[r2SCAN+rVV10] Os substitutional at the Pt site of freestanding single-layer 1T-PtSe₂ (remark: such values missed their lab check): (−1/−2) defect level above the top of the valence band = 2.11 eV, (−1/−2) defect level below the bottom of the conduction band = -0.53 eV, (-1/-2) charge transition level relative to the vacuum level = -3.84 eV
[harmonic transition-state theory on optB88-vdW//rev-vdW-DF2] N₂H₄* → NH₂NH* + H* on Cp-precovered Ru(0001) (1.9 Cp/nm²), A = 1.59 nm² (remark: the same calculation in rev-vdW-DF2 missed its lab check on clean surfaces' barriers; any barrier to entering the layer is left out): log10(sr) at 300 °C, with sr the reactive sticking coefficient without blocking by the layer = 0.0
[LAK on r2SCAN geometries] amorphous-phase InGaZnO₄, H atom (of a hydroxyl; nearest O at 0.975 and 2.10 Å; its O has In at 2.15 Å (which has 6 O), Zn at 2.25 Å (5 O), In at 2.31 Å (6 O)) at interstitial H (charge -1; as a hydroxyl; nearest metals Ga at 2.7 Å, In at 2.8 Å, In at 2.8 Å, Zn at 2.9 Å and In at 2.9 Å) (remark: such values missed their lab check, which had only other elements; a learned potential made the glass; it may ionize in a larger cell; metals trap two of the electrons, and in HSE06 such forms are almost never as stable as charge +1): C_Q(²H) = 0.265 MHz, EFG tensor asymmetry = 0.03
[CCSD(T)//ωB97X-D3(BJ)] gas-phase negative ion formation via e⁻ + SiFI₃ → SiI₃ + F⁻ (remark: not checked against measurements): thermochemical threshold at 0 K = 2.82 eV